Formula, Case, Functional, Result
gaseous CoCl2(AsH3)⁻, "triplet, anion of: (arsine)dichlorocobalt", ωB97X-D3(BJ), maximum Hirshfeld atomic spin population for Cl 0.05; Hirshfeld spin population on the arsine ligand 0.01
gaseous HfCl4(NMe3)⁻, "doublet, anion of: tetrachloro(trimethylamine)hafnium", ωB97X-D3(BJ), maximum Hirshfeld atomic spin population for Cl 0.07; Hirshfeld spin population on the trimethylamine ligand 0.07
gaseous SnCl3(NH2)⁻, "doublet, anion of: amidotrichlorotin", ωB97X-D3(BJ), maximum Hirshfeld atomic spin population for Cl 0.19; Hirshfeld spin density on the amido ligand 0.05
gaseous LaCl3(OH2)⁻, "doublet, anion of: aquatrichlorolanthanum", ωB97X-D3(BJ), maximum Hirshfeld atomic spin population for Cl 0.02; Hirshfeld spin population on the aqua ligand 0.01